Within PBEsol, scandium phosphide (Sc$_3$P) (space group Pnma, orthorhombic) (geometry optimized at the r²SCAN level, axis convention c < a < b) is found to have an average Fermi velocity of 1.31 ×10⁵ m/s.
Zr$_5$Sb$_3$S (space group P6$_3$/mcm, hexagonal) (at the r2SCAN equilibrium geometry) was studied in LAK, where its average Fermi velocity equals 3.97 ×10⁵ m/s.
barium platinum silicide (BaPtSi$_3$) (space group I4mm, tetragonal) (at the r2SCAN equilibrium geometry) was studied in HSE06, where its average Fermi velocity equals 8.12 ×10⁵ m/s.
Within LAK, BaPtSn3 (space group I4mm) (r2SCAN structure) is found to have an average Fermi velocity of 7.93 ×10⁵ m/s.
Within PBEsol, B2 LuIr (space group Pm-3m, cubic) (at the r2SCAN equilibrium geometry) is found to have an average Fermi velocity of 5.99 ×10⁵ m/s.
Within r²SCAN + SOC, intermetallic NaAg$_2$ (space group Fd-3m, cubic) (at the r2SCAN equilibrium geometry) is found to have an average Fermi velocity of 10.4 ×10⁵ m/s.
Within PBEsol, B2 AuCd (space group Pm-3m, cubic) (at the r2SCAN equilibrium geometry) (remark: the lattice has imaginary phonons at 295 K in one or more functionals) is found to have an average Fermi velocity of 15.1 ×10⁵ m/s.
Cs (space group Fm-3m) (r2SCAN structure) was studied in r2SCAN, where its average Fermi velocity equals 6.36 ×10⁵ m/s.
intermetallic Sc$_5$Sn$_3$ (space group P6$_3$/mcm, hexagonal) (at the r2SCAN equilibrium geometry) was studied in r²SCAN + SOC, where its average Fermi velocity equals 2.02 ×10⁵ m/s.
Within LAK, lutetium rhodium carbide (LuRh$_3$C) (space group Pm-3m, cubic) (at the r2SCAN equilibrium geometry) is found to have an average Fermi velocity of 5.27 ×10⁵ m/s.
intermetallic ScPtIn (space group P-62m, hexagonal) (at the r2SCAN equilibrium geometry) was studied in r2SCAN, where its average Fermi velocity equals 4.40 ×10⁵ m/s.
Within r2SCAN, hafnium copper germanide (Hf$_3$Cu$_4$Ge$_2$) (space group P-62m, hexagonal) (at the r2SCAN equilibrium geometry) is found to have an average Fermi velocity of 3.47 ×10⁵ m/s.
molybdenum nickel phosphide (Mo$_2$Ni$_6$P$_3$) (space group Pmmn, orthorhombic) (r2SCAN-relaxed structure, a < c < b) was studied in HSE06, where its average Fermi velocity equals 2.70 ×10⁵ m/s.
lanthanum cobalt silicide (LaCoSi$_3$) (space group I4mm, tetragonal) (at the r2SCAN equilibrium geometry) was studied in PBEsol, where its average Fermi velocity equals 4.95 ×10⁵ m/s.
Within r²SCAN + SOC, lutetium dodecaboride (space group Fm-3m, cubic) (at the r2SCAN equilibrium geometry) is found to have an average Fermi velocity of 11.2 ×10⁵ m/s.
B2 LaMg (space group Pm-3m) (r2SCAN structure) was studied in PBEsol, where its average Fermi velocity equals 3.96 ×10⁵ m/s.
Within r2SCAN, MnP-type tungsten phosphide (r2SCAN cell and atomic positions, with c > a > b) is found to have an average Fermi velocity of 4.72 ×10⁵ m/s.
zirconium cobalt phosphide (ZrCoP) (space group Pnma, orthorhombic) (r2SCAN cell and atomic positions, with c > a > b) was studied in HSE06 (remark: its Fermi surface is small, so slight doping could change this greatly), where its average Fermi velocity equals 3.35 ×10⁵ m/s.
Within PBEsol, intermetallic ZrCuSn (space group Pnma, orthorhombic) (r2SCAN cell and atomic positions, with c > a > b) is found to have an average Fermi velocity of 4.07 ×10⁵ m/s.
Within r2SCAN, Nb5Ga4 (space group P63/mcm) (r2SCAN structure) is found to have an average Fermi velocity of 3.63 ×10⁵ m/s.
Within r2SCAN, YIr2Si2 (space group P4/nmm) (r2SCAN structure) is found to have an average Fermi velocity of 5.37 ×10⁵ m/s.
Within PBEsol, HfReSi (space group P-62m) (r2SCAN structure) is found to have an average Fermi velocity of 3.85 ×10⁵ m/s.
Within HSE06, barium ruthenium germanide (BaRu$_2$Ge$_2$) (space group Fddd, orthorhombic) (crystal structure from r²SCAN, cell edges a, b, c in order of increasing length) is found to have an average Fermi velocity of 3.22 ×10⁵ m/s.
Within LAK, palladium thallium selenide (Pd$_5$TlSe) (space group P4/mmm, tetragonal) (at the r2SCAN equilibrium geometry) is found to have an average Fermi velocity of 4.49 ×10⁵ m/s.
Within r²SCAN + SOC, Hf3Cu4Si2 (space group P-62m) (r2SCAN structure) is found to have an average Fermi velocity of 3.34 ×10⁵ m/s.
Within r²SCAN + SOC, La$_5$B$_2$N$_6$ (space group C2/m, monoclinic) (r²SCAN geometry, b < c < a setting) is found to have an average Fermi velocity of 4.93 ×10⁵ m/s.
Within PBEsol, intermetallic Pt$_2$ZrIn (space group Fm-3m, cubic) (at the r2SCAN equilibrium geometry) (remark: the lattice has imaginary phonons at 295 K in one or more functionals) is found to have an average Fermi velocity of 6.36 ×10⁵ m/s.
Zr5GaSn3 (space group P63/mcm) (r2SCAN structure) was studied in r2SCAN, where its average Fermi velocity equals 3.44 ×10⁵ m/s.
Within PBEsol, pyrite-type silicon diphosphide (at the r2SCAN equilibrium geometry) is found to have an average Fermi velocity of 7.34 ×10⁵ m/s.
lithium strontium germanide (LiSr$_2$Ge$_3$) (space group Fmmm, orthorhombic) (crystal structure from r²SCAN, cell edges a, b, c in order of increasing length) was studied in HSE06, where its average Fermi velocity equals 4.04 ×10⁵ m/s.
Within LAK, intermetallic Y$_2$Ni$_2$Sn (space group Immm, orthorhombic) (crystal structure from r²SCAN, cell edges a, b, c in order of increasing length) is found to have an average Fermi velocity of 4.24 ×10⁵ m/s.
Within HSE06, Ni2CuSb (space group Fm-3m) (r2SCAN structure) (remark: the lattice has imaginary phonons at 295 K in one or more functionals) is found to have an average Fermi velocity of 9.54 ×10⁵ m/s.